DFT results

## tetragonal (P42/nmc) Hf$_{0.5}$Zr$_{0.5}$O$_2$:Sc with Sc at a cation-site fraction of 6.25% and compensating V_O at an O-site fraction of 1.56%, clamped to the polar phase's (001) plane at -3% biaxial strain, in its own lowest orientation, one quasi-random Hf15Zr15Sc2O63 cell
r2SCAN+rVV10 results
effective CN of O: 3.4
mean interatomic distance from O to its bonded neighbors: 2.132 Å

## single Ca atom on freestanding monolayer 1H-MoS$_2$ with an O_S substitutional defect in the upper face, where it lands from above, in a periodic sheet of 81 atoms
HSE06+rVV10 on r2SCAN+rVV10 geometries results
remark: the spin state depends on the k-mesh
E$_{HOMO}$ − E$_{vac}$ (atom side): -3.81 eV
energy of the lowest unoccupied state referenced to the atom-side vacuum level: -3.35 eV

## Rh adatom on a free-standing 1T-HfSe$_2$ monolayer containing a single top-layer Se vacancy, where it lands from above, in a periodic sheet of 47 atoms
HSE06+rVV10 on r2SCAN+rVV10 geometries results
remark: the spin state depends on the k-mesh
E$_{HOMO}$ − E$_{vac}$ (atom side): -6.14 eV
energy of the lowest unoccupied state referenced to the atom-side vacuum level: -5.95 eV

## NH$_2$⁻ formation from TaCl$_2$(NH$_2$) by gas-phase DEA with loss of neutral TaCl$_2$
ωB97M-V//ωB97X-D3(BJ) results
remark: not checked against measurements; a ground state's spin is unsure; spin-contaminated
thermodynamic threshold energy at 0 K: 3.90 eV

## In$_2$O$_3$ in the amorphous state, In atom (bonded to 6 O; 2.62 Å from the defect) at interstitial H (charge +1; as a hydroxyl; nearest metals In at 2.6 Å, In at 2.6 Å, In at 2.8 Å, In at 2.8 Å and In at 3.5 Å)
r2SCAN results
remark: such values missed their lab check, which had only other elements; a learned potential made the glass; the sign means little, as η is near 1
indium-115 quadrupolar coupling C_Q: 129 MHz
asymmetry η$_Q$ of the quadrupole coupling tensor: 0.95

## Ru(0001) with a quarter monolayer of atomic oxygen adsorbed at hcp hollows in a (2×2) arrangement, Cl atom (bonded to In) of intact adsorbed InCl3, coverage 0.99 per nm²
PBEsol ΔSCF on r2SCAN+rVV10 geometries results
remark: not checked against measurements; partly dissociated, with a bond stretched by over 18%; at best metastable, as a reacted form is lower
Cl 2p3/2 binding energy shift relative to Cl bonded to In in gas-phase InCl$_3$ (work function of the adsorbate-free surface added): -2.77 eV

## surface reaction CH$_3$CHCH$_2$_ads → CH$_2$CHCH$_2$_ads + H_ads on single-crystal Cu(111)
rev-vdW-DF2 results
remark: not checked against measurements
ΔE of reaction with adsorbates at infinite separation: 0.34 eV

## gas-phase reaction Ge(CF3)4 → Ge(CF3)3 + CF3
a collision-limit estimate on ωB97M-V//PBE0-D3(BJ) results
remark: not checked against measurements
log₁₀ of the upper-bound high-pressure-limit rate coefficient in s⁻¹ at 200 °C: -13.3
log₁₀ of the upper-bound high-pressure-limit rate coefficient in s⁻¹ at 300 °C: -7.4
log₁₀ of the upper-bound high-pressure-limit rate coefficient in s⁻¹ at 400 °C: -3.3

## gaseous IrBr(CO), name: bromo(carbonyl)iridium
binary-encounter-Bethe (BEB) theory on Hartree-Fock orbitals with an ωB97M-V threshold results
remark: not checked against measurements; Hartree-Fock's electronic state may differ from DFT's
electron-impact TICS at 10 eV: 0.105 Å²
electron-impact TICS at 12 eV: 0.771 Å²
electron-impact TICS at 15 eV: 2.43 Å²
electron-impact TICS at 20 eV: 5.03 Å²
electron-impact TICS at 30 eV: 8.63 Å²
electron-impact TICS at 50 eV: 11.4 Å²

## clean molybdenum (110) surface, reaction MoO2Cl2 → MoO2Cl* + Cl* at a full inhibitor layer of hexamethyldisilazane (bound by SiMe3(NHSiMe3) → SiC3H10N* + SiC3H9*; 1.3 per nm²), less one molecule per cell,, 1.54 nm² cell, gas at 10 Pa
transition-state theory on rev-vdW-DF2//r2SCAN+rVV10 results
remark: not checked against measurements; an upper limit; with estimated vibrations
common logarithm of the net per-site reaction rate in s⁻¹ at 250 °C, competition from other reactions ignored: 4.2
common logarithm of the net per-site reaction rate in s⁻¹ at 400 °C, competition from other reactions ignored: 4.2
common logarithm of the net per-site reaction rate in s⁻¹ at 550 °C, competition from other reactions ignored: 4.1

## gas-phase dissociative ionization e⁻ + Cu(OH)(Me-amd) → Cu(Me-amd) + OH⁺ + 2 e⁻, Me-amd: N,N'-dimethylacetamidinato
B2GP-PLYP-D3(BJ)//ωB97X-D3(BJ) results
remark: not checked against measurements; the double hybrid and the other functionals disagree
thermodynamic threshold energy at 0 K: 15.54 eV

## polar orthorhombic (Pca21) HfO2 with uncompensated vacancies on 1.56% of the O sites, (111) film at +2% biaxial strain, Hf32O63 cell, uniform polarization reversal with the polar and spacer layers swapping roles
r2SCAN results
remark: the same calculation in r2SCAN+rVV10 missed its lab check; another path to the same state is lower; real films switch at far lower fields
intrinsic E$_c$ from the steepest slope of the path (forward): 12.0 MV/cm
intrinsic coercive field from the maximum slope of the switching path, backward: 10.9 MV/cm

## two-atom system of uncharged Mn and I in free space, lowest electronic state found, classical scattering by the repulsive part of the potential, by centre-of-mass energy
scalar-relativistic r2SCAN results
remark: not checked against measurements
σ$_{MT}$(E = 100 eV): 4.60 Å²
σ$_{MT}$(E = 300 eV): 2.85 Å²
σ$_{MT}$(E = 1000 eV): 1.50 Å²
σ$_{MT}$(E = 3000 eV): 0.787 Å²

## the Si vacancy on Si-terminated MnP-type IrSi(011), ideal cut, lowest-energy termination
r2SCAN results
remark: not checked against measurements; the perfect crystal would probably distort at 0 K; the crystal distorts easily, so it may depend on the cell
Vineyard attempt frequency across [100]: 4.6 THz
imaginary frequency of the transition state across [100] (absolute value): 2.5 THz

## tungsten in place of an tantalum atom in amorphous Ta$_{50}$Si$_{20}$N$_{30}$, mean over sites
RPBE on r2SCAN geometries results
remark: not checked against measurements; a learned potential made the glass
energy of substitution with W and Ta chemical potentials taken from the bulk elements: 1.02 eV

## 4H-SiC (P63mc), interstitial Ti, 4H polytype, charge 0, spin 1, about Cs symmetry, nucleus: Ti with 6 C at 2.13 to 2.36 Å and 6 Si at 2.20 to 2.46 Å, part of the defect and with the most spin
r2SCAN on HSE06 geometries results
remark: transition-metal guests' couplings missed their lab check; the ground state is unsure; much of the isotropic part may be the PAW potential's error; the orbital term is left out, and may be large; in a test radical the isotropic part was over 25% off the all-electron value
isotropic part of the ⁴⁷Ti hyperfine tensor: 7.46 MHz